Calculated properties

[transition-state theory on rev-vdW-DF2//r2SCAN+rVV10] α-cristobalite SiO2(101) with 4.9 single silanols per nm², reaction O-SiH2(OH)* + H2O → O-SiH(OH)2* + H2 (co-reactant's ligand exchange; following O-H* + SiH2(NEt2)2 → O-SiH2(NEt2)* + HNEt2 and then O-SiH2(NEt2)* + H2O → O-SiH2(OH)* + HNEt2; the grafted Si is bonded to one O of the surface), 1.63 nm² cell (remark: r2SCAN+rVV10 missed its lab check on barriers; a higher saddle may lie on the way): log10 of the rate constant of crossing the barrier in s⁻¹ (from the adsorbed state, 300 °C) = -0.2, log10 of the rate constant of crossing the barrier in s⁻¹ (from the adsorbed state, 400 °C) = 1.5
[transition-state theory on RPBE//r2SCAN+rVV10] amorphous Si3N4 functionalized with NH2 (4.3/nm²) and NH (4.3/nm²), etch step (*N)2SiF2 + HF(g) + NH3(g) → (*N)SiF3 + *NH + NH3(g) (HF breaking the Si-N back bond, with NH3 as the proton's relay; once the site has reacted with 1 HF), site: Si, initial bonds: F 1.59 Å, F 1.60 Å, N 1.71 Å, N 1.73 Å, bond broken: 1.71 Å, cell area: 1.16 nm² (remark: r2SCAN+rVV10 missed its lab check on barriers; a lower path may exist; its edge-sharing tetrahedra may be unusually reactive; one patch of a glass that a learned potential made; one site of one small amorphous model; the surface is metastable, as it has a lower form): log10 of the rate constant of crossing the barrier in s⁻¹ (from the adsorbed state, 25 °C) = -6.3, log10 of the rate constant of crossing the barrier in s⁻¹ (from the adsorbed state, 250 °C) = 1.8, log10 of the rate constant of crossing the barrier in s⁻¹ (from the adsorbed state, 600 °C) = 6.1